N vacancy near the interface of SiO2 on Si3N4 (model 2), site in the amorphous Si3N4 film, 4.9 Å off interface 2, CN = 3 (Si) by HSE06 (remark: one site in one model; a metastable level; the carrier is trapped on other atoms nearby; its rebonding leaves an atom further out short of a bond; this method missed its lab check) → thermodynamic transition level ε(+3/+2) relative to the valence band maximum of amorphous Si3N4 1.67 eV, E_CBM(a-Si3N4) − ε(+3/+2) 2.78 eV, thermodynamic transition level ε(+3/+2) relative to the valence band maximum of amorphous SiO2 4.28 eV, E_CBM(a-SiO2) − ε(+3/+2) 3.20 eV